DFT results

Within MGGAC, Sn6B3O9Br2Cl (R3) is found to have a hole mass (harmonic mean over directions) of 1.002 m_e.

Within optB88-vdW, Cu on the Sc site (Cu_Sc) in ScTe (P63/mmc) (substitution level 1/16) is found to have a density of states within about 0.4 eV of the Fermi level of 0.656 states/eV per atom.

Ni on the vanadium site (Ni_V) in TaVO4 (I-4m2) (substitution level 1/5) was studied in r²SCAN+rVV10, where its density of states within about 0.4 eV of the Fermi level equals 0.158 states/eV per atom, its spin polarisation near the Fermi level equals 92.24 %, its net spin moment of the cell equals 8.998 μB and its largest spin moment on one atom equals 1.661 μB.

Within GGA-PBEsol, Y5PtZn4 (P4/mmm) is found to have a bulk modulus of 75 GPa.

In4Ga4SeSTe6 (Pm) was studied in GGA-PBEsol, where its mean distance from Se to its 6 nearest neighbours equals 2.842 Å and its mean distance from S to its 6 nearest neighbours equals 2.776 Å.

A sheet of NiCuS4 was studied in HSE12, where its work function equals 5.33 eV.

The (101) surface of rutile WO2 (9.4 Å thick) was studied in PET-OMAD-S (machine-learned potential), where its surface energy equals 1.15 J/m2.

Hg2SeS (Cm) was studied in HSE (remark: doubtful: it includes the strain energy of another functional's geometry), where its energy of mixing from HgSe and HgS in the P63mc structure equals 7.039 meV/atom.

The (010) surface of Al3Ga2Ag (C2/m) (13.0 Å thick) was studied in mBEEF (remark: doubtful: it includes the strain energy of another functional's geometry), where its surface energy equals 0.78 J/m2.

A neutral Sn-on-Pb antisite (site 1 of 2) in Pb3SnS4 (R-3m) (32-atom cell, from the pure elements) was studied in SevenNet-l3i5 (machine-learned potential), where its formation energy equals 0.25 eV.

Experimentally, bulk Nb (Im-3m) has a band gap of 0 eV (a metal, no gap). Within HSE, the (001) surface of Nb (Cccm) (14.4 Å thick) is found to have a calculated band gap of 0.00 eV.

The (100) surface of AuKCl2 (C2/m) (4.1 Å thick) was studied in DFT-LDA, where its ionization potential equals 6.30 eV.

A (010) slab of BaSi2 (~8 Å thick, outermost Ba replaced by Sr) was studied in GGA-PBEsol, where its work function equals 3.80 eV.

Within GGA-PBEsol, the (110) surface of Al2GeSe (I-42d) (4.1 Å thick) is found to have a surface energy of 0.57 J/m2.

The neutral Al vacancy (V_Al) (next to 4 Al, 4 Ni and 4 Ti) in Al5Ni2TaTi2 (P4/mbm) (40-atom supercell, elemental reference states) was studied in GGA-PBEsol, where its formation energy equals 1.49 eV.

Within r²SCAN, Sc4Mg5 (I4/mmm) (remark: doubtful: the average over energy may be far from the value at the Fermi level itself, and can even change the other way) is found to have a density of states within about 0.4 eV of the Fermi level of 0.914 states/eV per atom.